compound & space group & system & theory & remark & result & experimental value \\
\hline
Na2Al2SiGe & P4mm & neutral Na-on-Ge antisite, 24-atom cell, from the pure elements & r2SCAN meta-GGA & doubtful: it includes the strain energy of another functional's geometry & ΔE$_{f}$ 2.36 eV & - \\
Al3AsSb2 & P-4m2 & - & B3LYP & - & calculated largest gap near E$_{F}$ 1.877 eV; calculated gap between the highest occupied and lowest unoccupied levels 1.877 eV & - \\
Ba1 Hf2 O6 Sn1 & Pmm2 & fluorine-on-oxygen substitution (4-fold site), doped with 8.33% fluorine & r2SCAN meta-GGA & - & cell parameter a 4.154 Å; unit-cell parameter b 8.337 Å; unit-cell edge length c 4.191 Å; average nearest-neighbor distance at the 2-coordinate dopant site 2.219 Å; ΔV/V (per-atom volumes) 1.488 % & - \\
Pt1 S1 Se1 & P2$_{1}$/m & 2D form, number of layers: 1 & PBE+D3(BJ) & - & electron affinity χ 4.39 eV & - \\
Ag1 F8 Fe1 Rb4 & C2/m & neutral rubidium vacancy (site 1 of 2), 28-atom host supercell & r2SCAN meta-GGA & not the ground state & net spin magnetic moment per cell 9 μB; maximum site-projected spin moment 3.960 μB & - \\
NaLiHg & P-6m2 & neutral Hg vacancy, 36-atom cell, from the pure elements & PET-OMat-S (machine-learned potential) & - & ΔE$_{f}$ 1.01 eV & - \\
S1 Se4 Sn2 Te3 Ti2 & - & 2D form & DFT (PBE) & doubtful: the cells may differ in a second way, such as a distortion that only some of them made, so their differences needn't come from the stated change & WF 5.10 eV & - \\
ordered Zr$_{0.5}$Ti$_{0.5}$N (1 1 0) surface & P4/mmm & 4.4 Å thick & DFT (PBEsol) & - & mean nearest-neighbour (NN) spacing 2.110 Å; separation of the film's two opposite outermost atomic planes 2.249 Å; minimum distance between any two atoms 2.056 Å & - \\
Pb2 S1 Se2 Sn1 (11$\bar{2}$0) surface & P3m1 & 8.6 Å thick & PET-MAD-S 1.6 (machine-learned potential) & - & surface energy γ 0.22 J/m2 & - \\
Ag1 Cu1 I2 & P2$_{1}$/m & - & revPBE+D3(BJ) & - & calculated min. direct gap 1.203 eV & - \\
alpha-Al$_{2}$O$_{3}$ & - & - & MACE-MPA-0 (machine-learned potential) & - & second-order elastic constant C$_{44}$ 131.8 GPa; Voigt-Reuss-Hill Poisson ratio ν$_{VRH}$ 0.243; speed of sound (longitudinal, polycrystalline) 10.46 km/s; polycrystalline transverse sound velocity 6.091 km/s; elastic-constant Debye temperature T$_{D}$ 976.8 K & C44 = 146.8 GPa (corundum, 298 K), Poisson's ratio = 0.24 (cutting tool ceramic), longitudinal speed of sound = 11.2 km/s (α), transverse speed of sound = 6.373 km/s (polycrystal, Lucalox), Debye temperature = 1030 K (corundum, from elastic constants, from room-temperature mean sound velocity) \\
B2 Sc1 Ta1 (1 0 0) surface & Pmn2$_{1}$ & 7.8 Å thick & DFT (PBEsol) & - & density of states within about 0.2 eV of the Fermi energy 0.437 states/eV per atom & - \\